formula	symmetry	system	functional	remark	highest zone-center phonon [cm-1]
Cs2TaOI4Br	I4mm	-	r²SCAN+D3(BJ)-ATM	without LO-TO splitting	944
Pb3GeSe4	P4/mmm	lattice fixed to that of Pb3SnSe4	PBEsol	without LO-TO splitting	152
Hg7S6Se	R3m	-	PBEsol	without LO-TO splitting	282
AlAg2Ba2	Immm	-	PBEsol	without LO-TO splitting	217